Simulation summary

With LAK on r2SCAN geometries, we obtain for a Ga atom (bonded to 4 O; 2.60 Å from the defect) at interstitial H (charge -1; as a hydroxyl; nearest metals Zn at 2.4 Å, Ga at 2.5 Å, Ga at 2.6 Å, Zn at 2.6 Å and Ga at 2.9 Å) in amorphous Ga-Zn-O with Ga:Zn = 1:1 (remark: such values missed their lab check; a learned potential made the glass; metals trap two of the electrons) a quadrupole interaction constant C_Q of the ⁷¹Ga nucleus of 19.0 MHz.

Calculations on a Ga atom (bonded to 4 O at 1.76 to 1.95 Å) in amorphous In-Ga-O with In:Ga = 2:1 (defect-free, quenched sample 7) with HSE06 on r2SCAN geometries (remark: such values missed their lab check; a learned potential made the glass) yield a quadrupole interaction constant C_Q of the ⁷¹Ga nucleus of -28.0 MHz.

Calculations on a Ga atom (bonded to 4 O; 2.42 Å from the defect) at interstitial H (charge +1; as a hydroxyl; nearest metals Ga at 2.4 Å, In at 2.6 Å, In at 2.6 Å, In at 2.7 Å and In at 2.9 Å) in amorphous In-Ga oxide (In:Ga = 1:1) with HSE06 on r2SCAN geometries (remark: such values missed their lab check; a learned potential made the glass) yield a quadrupole interaction constant C_Q of the ⁷¹Ga nucleus of 11.8 MHz.

With r2SCAN meta-GGA, we obtain for a Ga atom (bonded to 4 O; 2.33 Å from the defect) at interstitial H (charge +1; as a hydroxyl; nearest metals Ga at 2.3 Å, Ga at 2.7 Å, In at 2.7 Å, Ga at 2.8 Å and Ga at 2.9 Å) in amorphous In-Ga-O with In:Ga = 1:2 (remark: such values missed their lab check; a learned potential made the glass; includes a lasting rearrangement of the glass) a quadrupole interaction constant C_Q of the ⁷¹Ga nucleus of 17.6 MHz and an asymmetry η_Q of the quadrupole coupling tensor of 0.68.

With HSE06 on r2SCAN geometries, we obtain for a Ga atom (bonded to 4 O; 2.57 Å from the defect) at interstitial H (charge -1; as a hydroxyl; nearest metals In at 2.6 Å, Ga at 2.6 Å, In at 2.6 Å, In at 2.6 Å and Ga at 2.9 Å) in amorphous In-Ga-Zn-O (In:Ga:Zn = 3:2:1) (remark: such values missed their lab check; a learned potential made the glass; it may ionize in a larger cell; metals trap two of the electrons, and in HSE06 such forms are almost never as stable as charge +1) a quadrupole interaction constant C_Q of the ⁷¹Ga nucleus of 6.2 MHz.

Calculations on a Ga atom (bonded to 4 O at 1.81 to 1.96 Å) (the higher in coupling of 2 such) in amorphous Ga-Zn-O with Ga:Zn = 2:1 (defect-free, quenched sample 4) with r2SCAN meta-GGA (remark: such values missed their lab check; a learned potential made the glass) yield a quadrupole interaction constant C_Q of the ⁷¹Ga nucleus of 25.5 MHz and an asymmetry η_Q of the quadrupole coupling tensor of 0.37.

Calculations on a Ga atom (bonded to 5 O at 1.83 to 2.26 Å) in amorphous In-Ga-O with In:Ga = 1:5 (defect-free, quenched sample 6) with HSE06 on r2SCAN geometries (remark: such values missed their lab check; a learned potential made the glass) yield a quadrupole interaction constant C_Q of the ⁷¹Ga nucleus of 24.4 MHz.

With LAK on r2SCAN geometries, we obtain for a Ga atom (bonded to 5 O; 3.61 Å from the defect) at interstitial H (charge +1; as a hydroxyl; nearest metals Ga at 2.4 Å, Ga at 2.4 Å, Ga at 2.8 Å, Ga at 3.0 Å and Ga at 3.1 Å) in amorphous Ga-Zn-O with Ga:Zn = 5:1 (remark: such values missed their lab check; a learned potential made the glass) a quadrupole interaction constant C_Q of the ⁷¹Ga nucleus of 21.2 MHz.

Calculations on a Ga atom (neighbours O at 1.84, 1.84 and 1.86 Å; H at 1.67 Å; nearest metal Ga at 3.01 Å; 1.67 Å from the defect) at interstitial H (charge -1; as H on metal; nearest metals Ga at 1.7 Å, Zn at 1.7 Å, Ga at 2.5 Å, In at 3.5 Å and In at 3.6 Å) in amorphous In-Ga-Zn-O (In:Ga:Zn = 2:3:1) with HSE06 on r2SCAN geometries (remark: such values missed their lab check; a learned potential made the glass; usually not the lowest form at this charge; includes a lasting rearrangement of the glass) yield a quadrupole interaction constant C_Q of the ⁷¹Ga nucleus of -22.5 MHz and an asymmetry η_Q of the quadrupole coupling tensor of 0.70.

With HSE06 on r2SCAN geometries, we obtain for a Ga atom (bonded to 4 O; 3.51 Å from the defect) at interstitial H (charge -1; as a hydroxyl; nearest metals Ga at 2.5 Å, Zn at 2.6 Å, Ga at 2.7 Å, Zn at 2.7 Å and Zn at 2.7 Å) in amorphous Ga-Zn-O with Ga:Zn = 1:2 (remark: such values missed their lab check; a learned potential made the glass; metals trap two of the electrons, and in HSE06 such forms are almost never as stable as charge +1) a quadrupole interaction constant C_Q of the ⁷¹Ga nucleus of 11.1 MHz.

Calculations on a Ga atom (bonded to 4 O; 3.91 Å from the defect) at interstitial H (charge +1; as a hydroxyl; nearest metals Ga at 2.4 Å, Zn at 2.6 Å, Zn at 2.6 Å, Ga at 2.8 Å and Zn at 3.1 Å) in amorphous In-Ga-Zn oxide (In:Ga:Zn = 1:3:6) with LAK on r2SCAN geometries (remark: such values missed their lab check; a learned potential made the glass) yield a quadrupole interaction constant C_Q of the ⁷¹Ga nucleus of -13.2 MHz.

With LAK on r2SCAN geometries, we obtain for a Ga atom (bonded to 4 O; 3.22 Å from the defect) at an O vacancy holding two H (charge 0; as two H on metals; the missing O was bonded to 3 Ga; nearest metals Ga at 1.7 Å, Ga at 2.1 Å, Ga at 2.9 Å, Ga at 3.2 Å and Ga at 3.5 Å) in Ga2O3 (amorphous) (remark: such values missed their lab check; a learned potential made the glass) a quadrupole interaction constant C_Q of the ⁷¹Ga nucleus of -22.6 MHz.

Calculations on a Ga atom (bonded to 4 O; 2.39 Å from the defect) at interstitial H (charge -1; as H on metal; nearest metals Zn at 1.6 Å, Ga at 1.8 Å, Ga at 2.4 Å, Ga at 2.8 Å and Ga at 2.9 Å) in amorphous In-Ga-Zn-O (In:Ga:Zn = 1:4:1) with LAK on r2SCAN geometries (remark: such values missed their lab check; a learned potential made the glass; usually not the lowest form at this charge; includes a lasting rearrangement of the glass) yield a quadrupole interaction constant C_Q of the ⁷¹Ga nucleus of -6.6 MHz.

With HSE06 on r2SCAN geometries, we obtain for a Ga atom (bonded to 6 O; 3.79 Å from the defect) at interstitial H (charge +1; as a hydroxyl; nearest metals In at 2.6 Å, In at 2.6 Å, In at 2.6 Å, Zn at 2.7 Å and Zn at 3.0 Å) in a-InGaZnO4 (cooling rate 3 K/ps) (remark: such values missed their lab check; a learned potential made the glass) a quadrupole interaction constant C_Q of the ⁷¹Ga nucleus of 15.6 MHz.

With r2SCAN meta-GGA, we obtain for a Ga atom (bonded to 4 O; 3.92 Å from the defect) at an O vacancy (charge +2; the missing O was bonded to 4 In; nearest metals In at 2.2 Å, In at 2.5 Å, In at 2.6 Å, In at 2.7 Å and In at 3.1 Å) in amorphous In-Ga-Zn-O (In:Ga:Zn = 3:1:1) (remark: such values missed their lab check; a learned potential made the glass) a quadrupole interaction constant C_Q of the ⁷¹Ga nucleus of -12.2 MHz and an asymmetry η_Q of the quadrupole coupling tensor of 0.12.

Calculations on a Ga atom (bonded to 4 O; 2.53 Å from the defect) at an O vacancy (charge +2; the missing O was bonded to 1 In and 2 Ga; nearest metals Ga at 2.4 Å, In at 2.5 Å, Ga at 2.5 Å, Zn at 2.9 Å and Zn at 3.3 Å) in amorphous In-Ga-Zn-O (In:Ga:Zn = 1:3:2) with LAK on r2SCAN geometries (remark: such values missed their lab check; a learned potential made the glass) yield a quadrupole interaction constant C_Q of the ⁷¹Ga nucleus of -29.7 MHz.

Calculations on a Ga atom (bonded to 4 O; 3.38 Å from the defect) at an O vacancy holding one H (charge -1; as H on metal; the missing O was bonded to 1 In, 1 Ga and 1 Zn; nearest metals Zn at 1.7 Å, Ga at 1.9 Å, In at 2.6 Å, Ga at 3.0 Å and Ga at 3.4 Å) in amorphous In-Ga-Zn-O (In:Ga:Zn = 1:2:1) with HSE06 on r2SCAN geometries (remark: such values missed their lab check; a learned potential made the glass; it may ionize in a larger cell; metals trap two of the electrons, and in HSE06 such forms are almost never as stable as charge +1) yield a quadrupole interaction constant C_Q of the ⁷¹Ga nucleus of 12.2 MHz.